First-principles data

## Ba2AgGa4Al3 in P-4m2, No. 115
r2SCAN results
interband ε2 (3 eV): 17
interband ε2 (5 eV): 5.0

## UCu5 in F-43m
r2SCAN results
states at the Fermi level: 0.63 per eV per atom